Simulation summary

monoclinic Yb$_2$OS$_2$ [P2$_1$/c]
functional: DFT-PBEsol
mean atomic volume: 17.7 Å³ per atom

YAgCuIn [F-43m]
functional: DFT-r2SCAN
mean atomic volume: 19.6 Å³ per atom

hexagonal SrAg$_4$Zn [P$\bar{6}$m2]
functional: optPBE-vdW
mean atomic volume: 22.0 Å³ per atom

Cu4P4As7N [P1]
functional: DFT-PBEsol
mean atomic volume: 18.2 Å³ per atom

MnCu3Te4 [P-43m]
functional: DFT (LDA)
mean atomic volume: 22.7 Å³ per atom

monoclinic SnPt$_2$S$_6$ [C2/m]
functional: r2SCAN+D3(BJ)
mean atomic volume: 20.5 Å³ per atom

tetragonal SrCaCoMoO$_6$ [I$\bar{4}$]
functional: DFT-PBEsol
mean atomic volume: 11.6 Å³ per atom

YRhCd4 [F-43m]
functional: PET-OMat-S (machine-learned potential)
mean atomic volume: 20.9 Å³ per atom

tetragonal Sn$_3$Sb$_2$As [I4/mmm]
functional: DFT-PBEsol
mean atomic volume: 26.6 Å³ per atom

VCr2Pd [Ama2]
functional: SevenNet-l3i5 (machine-learned potential)
mean atomic volume: 13.1 Å³ per atom

cubic ordered Mg$_{0.25}$Cd$_{0.75}$Te [Pm$\bar{3}$m]
functional: TM
mean atomic volume: 26.9 Å³ per atom

orthorhombic BaPtZn$_3$ [Cmc2$_1$]
functional: MACE-MPA-0 (machine-learned potential)
mean atomic volume: 22.5 Å³ per atom